Computed values

According to HSE06 ΔSCF on r2SCAN geometries, Sn on Si's site next to interstitial Na in diamond cubic Si [Fd-3m] (charge +1, atom: Si with 3 Si at 2.31 to 2.42 Å, 1 Na at 2.54 Å and 1 Sn at 2.62 Å, 2.5 Å from the defect) (remark: such values missed their lab check; one k-point can split like atoms by about 0.3 eV; the frozen core may make Si's shifts 10 to 20% too large) has a core-level Si 2p binding-energy shift (relative to the perfect crystal) of 0.35 eV. According to PBEsol on HSE06 geometries, substitutional Ta on the Si site in β-Si3N4 [P63/m, hexagonal] (spin-1/2 center with charge 0, near-Cs symmetry) has a net spin on all the N atoms of 0.28 electrons, a net spin on all the Si atoms of 0.17 electrons and a net spin on all the Ta atoms of 0.55 electrons. At the r2SCAN+rVV10 level, the reaction H2O(g) → OH* + H* (dissociative adsorption; OH goes to the In atom and H to the P atom) at two top atoms that surface each other across a trough (bare In and bare P) on clean InP(110) (1.47 nm² cell) shows a length of the new O-In bond in the product of 2.06 Å and a length of the new H-P bond in the product of 1.42 Å. According to HSE06 (relaxed in HSE06), one N atom replacing one O atom in amorphous In-Zn oxide (In:Zn atomic ratio 1:2) (4-fold O site, pre-defect distances 2.02/2.04 Å to Zn and 2.09/2.16 Å to In) (remark: a learned potential made the glass; not checked against measurements, and a related check on crystals missed; one site in one model) has a reaction energy of filling the O vacancy (negative if favourable) (from ½N2, charge 0 when empty and -1 when filled, Fermi level at the conduction band minimum) of 1.22 eV and a reaction energy of filling the O vacancy (negative if favourable) (from ½N2, charge +2 when empty and -1 when filled, Fermi level at the conduction band minimum) of 1.66 eV. At the scalar-relativistic r2SCAN level, a free pair of neutral nickel and ruthenium atoms (screened-to-unscreened ratio of the internuclear potential, for the lowest state found) (remark: not checked against measurements) shows a screening function (0.7 Å apart) of 0.0217, a screening function (0.8 Å apart) of 0.0141, a screening function (0.9 Å apart) of 0.00933, a screening function (1 Å apart) of 0.00622, a screening function (1.1 Å apart) of 0.00410 and a screening function (1.2 Å apart) of 0.00266. According to r2SCAN-D4//ωB97X-D3(BJ), the gas-phase conversion of PtCl2(CO)2 to Pt(SiHCl2)Cl(CO)2 via silylation by SiH2Cl2 with release of HCl (remark: not checked against measurements; a lower saddle may exist) has a transition-state enthalpy at 298 K (relative to the separated reactants, singlet path, step 1 of 2) of 109.8 kJ/mol. At the a collision-limit estimate on ωB97M-V//PBE0-D3(BJ) level, the gas-phase reaction LiBr → Li + Br (remark: not checked against measurements) shows a log10 of an upper bound on the high-pressure rate constant in s⁻¹ (200 °C) of -29.9, a log10 of an upper bound on the high-pressure rate constant in s⁻¹ (300 °C) of -22.1 and a log10 of an upper bound on the high-pressure rate constant in s⁻¹ (400 °C) of -16.6. According to HSE06, Zn on Al's site in α-Al2O3 [R-3c] (charge 0, spin 1/2, about C1 symmetry, nucleus: O with 4 Al at 1.86 to 1.99 Å, 2.65 Å from the atom with the most spin) has a principal ¹⁷O hyperfine value (smallest in size) of 2.21 MHz, a principal ¹⁷O hyperfine value (middle in size) of 2.24 MHz, a principal ¹⁷O hyperfine value (largest in size) of -19.5 MHz and a core-polarization part of the isotropic ¹⁷O hyperfine coupling of 5.96 MHz.